compound, symmetry, system, functional, vacancy-induced change in total magnetic moment [μB]
orthorhombic tin vanadium oxide SnVO4, "Cmmm, #65", neutral vanadium vacancy defect, r²SCAN+U, -5
trigonal barium ruthenium oxide Ba6Ru3O14, "P3, #143", neutral O vacancy defect, r2SCAN, 0.00